First-principles data

At the PBEsol on HSE06 geometries level, the F_O-N_O associate in monoclinic ZrO₂ (charge +1, spin 1/2, on the O site with 3 Zr at a mean 2.09 Å and the O site with 3 Zr at a mean 2.09 Å, about C1 symmetry, nucleus: Zr with 5 O at 2.04 to 2.23 Å, 1 F at 2.20 Å and 1 N at 2.20 Å, 2.2 Å from the atom with the most spin) (remark: this charge is never the stable one; the isotropic part is numerically unsure by about 3 MHz; the isotropic part lacks core polarization) shows an isotropic ⁹¹Zr HFCC of 8.43 MHz.
At the DD-PBE0 on HSE06 geometries level, Ga on Hf's site next to W on Hf's site in HfZrO4 (Pc) (polar orthorhombic phase, Hf and Zr in alternate (001) planes, charge 0, spin 1/2, about C1 symmetry, nucleus: Zr with 7 O at 2.02 to 2.32 Å, 3.46 Å from the atom with the most spin) (remark: hardly checked against measurements for such a metal; the isotropic part is numerically unsure by about 3 MHz; the isotropic part lacks core polarization) shows an isotropic ⁹¹Zr HFCC of -10.8 MHz.